Calculated properties

When the yttrium scandium zinc nitride YSc2ZnN (P4/mmm, tetragonal) is calculated with r²SCAN, the lowest optical phonon frequency at Γ (imaginary shown as negative) is 95.08 cm-1.
When TiRu4In (F-43m) is calculated with PBEsol, the lowest optical phonon frequency at Γ (imaginary shown as negative) is -27.73 cm-1.
We ran rVV10 on C6H9N3S2 (P21, monoclinic) and found that its lowest optical phonon frequency at Γ (imaginary shown as negative) is 23.32 cm-1.
We ran PET-OMat-S (machine-learned potential) on Fe5Mn6Ge (Immm) and found that its lowest optical phonon frequency at Γ (imaginary shown as negative) is 111.2 cm-1.
When Ni3Bi (I4/mmm) is calculated with r²SCAN, the lowest optical phonon frequency at Γ (imaginary shown as negative) is 111.6 cm-1.
When BiSb5Te9 (P3m1, trigonal) is calculated with BEEF-vdW, the lowest optical phonon frequency at Γ (imaginary shown as negative) is 10.42 cm-1.
We ran SevenNet-0+D3(BJ) (machine-learned potential) on the calcium lead bismuth oxide Ca4PbBi2O2 (Pmm2, orthorhombic) and found that its lowest optical phonon frequency at Γ (imaginary shown as negative) is 34.76 cm-1.
We ran PET-OMat-S (machine-learned potential) on ordered Sn1.25Si0.75Pb (P3m1, trigonal) and found that its lowest optical phonon frequency at Γ (imaginary shown as negative) is 17.07 cm-1.